DFT results

an O vacancy with added H near the interface of amorphous Al2O3 on amorphous InGaZnO4, 2.4 Å into the amorphous InGaZnO4 from interface 1; HISS (remark: one site in one model; one charge is only metastable; the passivant doesn't stay bonded at the defect; a nearby site is lower; a lower state of another sort isn't counted; includes a wider rearrangement of the stack; its depth differs with its charge; the same calculation in HSE06 missed its lab check); +3/+2 trap level above the valence band edge of amorphous InGaZnO4: 5.50 eV